Simulation summary

r2SCAN predicts that Sr2ScTaO6 (P21/c) has a density ρ of 6.30 g/cm3, an energy above the lowest-energy combination of other phases of -76 meV atom⁻¹ and a cohesive energy per atom of 6.76 eV/atom.
r2SCAN predicts that Nb6Ni16Si7 G phase has a density ρ of 8.08 g/cm3, an energy above the lowest-energy combination of other phases of -61 meV atom⁻¹, a cohesive energy per atom of 5.63 eV/atom and a density of states at the Fermi level of 0.63 per eV per atom.
r2SCAN gives CuAuSn (I4/mmm) a density ρ of 11.62 g/cm3, an energy above the lowest-energy combination of other phases of 24 meV atom⁻¹, a cohesive energy per atom of 3.59 eV/atom and a density of states at the Fermi level of 0.29 per eV per atom.
r2SCAN predicts that PtGeTe (P2_13) has a density ρ of 10.52 g/cm3, an energy above the lowest-energy combination of other phases of 29 meV atom⁻¹ and a cohesive energy per atom of 4.42 eV/atom.